First-principles data

SrHfP2O8 (P-3, No. 147) was studied in r2SCAN, where its computed Eg^dir equals 5.030 eV. Within SG4, Ta2Cd (Fmmm, No. 69) is found to have an incompressibility of 158 GPa. WCoRu3 (Cm, No. 8) was studied in r2SCAN, where its minimum first-shell coordination distance d_min of W equals 2.592 Å and its longest W–neighbour distance in the first coordination sphere equals 2.724 Å. Within HISS, Sc8Pt4Cu2ZnCd (P2/m, No. 10) ((001)-plane biaxial strain: -2.4%, cell clamped out of plane) is found to have a computed Eg of 0.00 eV. Within HSE06+D3, InGa7Te3Se5 (P3m1, No. 156) is found to have a length of lattice vector a of 3.908 Å, a lattice constant c of 33.56 Å, a density of 5.165 g cm⁻³, a ⟨dNN⟩ of 2.521 Å, a minimum first-shell coordination distance d_min of Se of 2.503 Å and a longest Se–neighbour distance in the first coordination sphere of 2.508 Å. SrAuIn (Pnma, No. 62) ((001) plane strained biaxially by +2.25%) was studied in HSE06, where its computed Eg equals 0.00 eV. Within r2SCAN+rVV10, Co2PdSe4 (P1, No. 1) (atomic ordering with P1 symmetry) (remark: doubtful: it includes the strain energy of another functional's geometry) is found to have an enthalpy of formation of -0.29 eV per atom. Within v2-sregTM, MnGeSe4 (P2/m, No. 10) ((001)-layered antiferromagnetic order) is found to have a DOS near EF (about ±0.4 eV) of 0.335 states/eV per atom and a maximum site-projected spin moment of 2.806 μB. Within PBEsol, FePt5 (C2/m, No. 12) ((100) plane strained biaxially by -1%) is found to have a DOS near EF (about ±0.2 eV) of 1.018 states/eV per atom, a spin polarisation of the electronic states near the Fermi level of -9.15 %, a maximum site-projected spin moment of 3.117 μB, a strain energy of 2.912 meV atom⁻¹ and an average in-plane stress (tensile positive) of -3.405 GPa. Within PBEsol, Ag3SO4F (P-43m) is found to have an incompressibility of 76 GPa. delta-WN (P-6m2) was studied in optB88-vdW, where its DOS near EF (about ±0.2 eV) equals 0.527 states/eV per atom and its ⟨vF⟩ equals 6.910 10⁵ m/s. β-silver bismuth selenide was studied in HSE06, where its computed Eg^dir equals 1.418 eV. Within r2SCAN, Mn7Ge (Fm-3m, No. 225) is found to have a length of lattice vector a of 7.861 Å, a density of 6.251 g cm⁻³ and a ⟨dNN⟩ of 2.779 Å. Within rigid-ion Morse (force field), ZnSiO3 (zinc metasilicate) (R-3c, No. 167) is found to have an elastic constant C44 of 96.07 GPa, a Poisson's ratio νH in the Hill approximation of 0.321, an isotropic aggregate VP of 8.502 km s⁻¹, a transverse sound velocity vt of the polycrystalline aggregate of 4.365 km s⁻¹ and a θD from elastic constants of 706.2 K. CrPSe4 (C2/m, No. 12) was studied in rev-vdW-DF2, where its DOS near EF (about ±0.2 eV) equals 0.522 states/eV per atom, its spin polarisation of the electronic states near the Fermi level equals 30.57 % and its maximum site-projected spin moment equals 2.421 μB. C6H9AlF3NO (P21/c, No. 14) was studied in optPBE-vdW, where its enthalpy of formation equals -0.86 eV per atom.